Simulation summary

Formula	System	Method	Normal translational energy E_n of Al at time 41.78 fs [eV]	Normal translational energy E_n of Al at time 48.82 fs [eV]	Normal translational energy E_n of Al at time 58.16 fs [eV]	Normal translational energy E_n of Al at time 68.61 fs [eV]	Normal translational energy E_n of Al at time 80 fs [eV]
AlN(0001) with 75% of a monolayer of F, counted per top Al atom	recoil ejection of Al from the surface, one trajectory following a 18.23 eV push of Al directly away from the surface along its normal, 3 Al-N and 2 Al-F bonds holding it, 1.69 Å beneath the uppermost atom, 1.00 nm² cell at 0 K	r²SCAN molecular dynamics	5.97	4.92	3.80	2.97	2.61